Computed values

Calculations on Rb2LiVO4 in Cmc21 with r²SCAN yield a mean phonon frequency (Rb) of 80 cm-1, a mean phonon frequency (Li) of 445 cm-1, a mean phonon frequency (V) of 419 cm-1 and a mean phonon frequency (O) of 399 cm-1.
Calculations on CaInBr3 in Cmcm with r2SCAN+rVV10 yield a mean phonon frequency (Ca) of 177 cm-1, a mean phonon frequency (In) of 46 cm-1 and a mean phonon frequency (Br) of 86 cm-1.
Calculations on Y3O2(SeO3)2Cl in Pnma with r²SCAN yield a mean phonon frequency (Y) of 185 cm-1, a mean phonon frequency (Se) of 261 cm-1, a mean phonon frequency (Cl) of 165 cm-1 and a mean phonon frequency (O) of 428 cm-1.
Calculations on TlSc3(BO3)4 in R32 with r²SCAN yield a mean phonon frequency (Tl) of 90 cm-1, a mean phonon frequency (Sc) of 286 cm-1, a mean phonon frequency (B) of 889 cm-1 and a mean phonon frequency (O) of 491 cm-1.
With r²SCAN, we obtain for Lu3BiO3 in C2/m a mean phonon frequency (Lu) of 117 cm-1, a mean phonon frequency (Bi) of 85 cm-1 and a mean phonon frequency (O) of 393 cm-1.
Calculations on ordered Ga0.875Al0.125As in F-43m with r²SCAN yield a mean phonon frequency (Ga) of 176 cm-1, a mean phonon frequency (Al) of 308 cm-1 and a mean phonon frequency (As) of 186 cm-1.
Calculations on K4P2O6·4H2O in Cc with r²SCAN yield a mean phonon frequency (K) of 119 cm-1, a mean phonon frequency (H) of 1701 cm-1, a mean phonon frequency (P) of 590 cm-1 and a mean phonon frequency (O) of 410 cm-1.
With r²SCAN, we obtain for Zn3MnS4 in P3m1 a mean phonon frequency (Zn) of 148 cm-1, a mean phonon frequency (Mn) of 168 cm-1 and a mean phonon frequency (S) of 267 cm-1.
With r²SCAN, we obtain for WZ AlAs a mean phonon frequency (Al) of 302 cm-1 and a mean phonon frequency (As) of 176 cm-1.
Calculations on Ba5Sb3F in I4/mcm with r2SCAN+rVV10 yield a mean phonon frequency (Ba) of 75 cm-1, a mean phonon frequency (Sb) of 84 cm-1 and a mean phonon frequency (F) of 218 cm-1.
Calculations on topaz-type Al2GeO4F2 with r²SCAN yield a mean phonon frequency (Al) of 441 cm-1, a mean phonon frequency (Ge) of 318 cm-1, a mean phonon frequency (O) of 541 cm-1 and a mean phonon frequency (F) of 357 cm-1.
With r²SCAN, we obtain for EuSbO4 in P21/c a mean phonon frequency (Eu) of 138 cm-1, a mean phonon frequency (Sb) of 240 cm-1 and a mean phonon frequency (O) of 439 cm-1.
Calculations on tsumoite (BiTe) with r2SCAN+rVV10 yield a mean phonon frequency of 80 cm-1, a Debye temperature of the mean phonon frequency of 153 K, a widest phonon gap of 0 cm-1, a zero point energy of 14.9 meV/atom and an isochoric specific heat at 298 K of 0.146 J/(g K).
With r²SCAN, we obtain for coesite (SiO2) a mean phonon frequency (Si) of 607 cm-1 and a mean phonon frequency (O) of 548 cm-1.
With r²SCAN, we obtain for Yb2O2S in P-3m1 a mean phonon frequency (Yb) of 130 cm-1, a mean phonon frequency (O) of 411 cm-1 and a mean phonon frequency (S) of 241 cm-1.
Calculations on sillenite Bi12SiO20 with r²SCAN yield a mean phonon frequency (Bi) of 105 cm-1, a mean phonon frequency (Si) of 545 cm-1 and a mean phonon frequency (O) of 378 cm-1.
Calculations on Bi2Ti4O11 in C2/c with r²SCAN yield a mean phonon frequency (Bi) of 97 cm-1, a mean phonon frequency (Ti) of 308 cm-1 and a mean phonon frequency (O) of 411 cm-1.
With r²SCAN, we obtain for half-Heusler TiNiSn a mean phonon frequency (Ti) of 226 cm-1, a mean phonon frequency (Ni) of 213 cm-1 and a mean phonon frequency (Sn) of 152 cm-1.
Calculations on Ag6CoF12 in P-1 with r2SCAN+U yield a mean phonon frequency of 189 cm-1, a Debye temperature of the mean phonon frequency of 363 K, a widest phonon gap of 51 cm-1, a zero point energy of 35.2 meV/atom and an isochoric specific heat at 298 K of 0.464 J/(g K).
With r2SCAN+rVV10, we obtain for AgCuHgGeSe4 in I-4 a mean phonon frequency (Ag) of 78 cm-1, a mean phonon frequency (Cu) of 124 cm-1, a mean phonon frequency (Hg) of 54 cm-1, a mean phonon frequency (Ge) of 189 cm-1 and a mean phonon frequency (Se) of 151 cm-1.
With r2SCAN+rVV10, we obtain for TlCu(SeO4)(OH) in P21/m a mean phonon frequency (Tl) of 46 cm-1, a mean phonon frequency (Cu) of 198 cm-1, a mean phonon frequency (H) of 1668 cm-1, a mean phonon frequency (Se) of 323 cm-1 and a mean phonon frequency (O) of 428 cm-1.
With r²SCAN, we obtain for CaBi2O6 in P42/mnm a mean phonon frequency (Ca) of 246 cm-1, a mean phonon frequency (Bi) of 148 cm-1 and a mean phonon frequency (O) of 386 cm-1.
Calculations on Ca4SbAsO in I4mm with r²SCAN yield a mean phonon frequency (Ca) of 177 cm-1, a mean phonon frequency (Sb) of 103 cm-1, a mean phonon frequency (As) of 126 cm-1 and a mean phonon frequency (O) of 347 cm-1.
With r²SCAN, we obtain for thiospinel CuIr2S4 in Fd-3m a mean phonon frequency (Cu) of 132 cm-1, a mean phonon frequency (Ir) of 131 cm-1 and a mean phonon frequency (S) of 308 cm-1.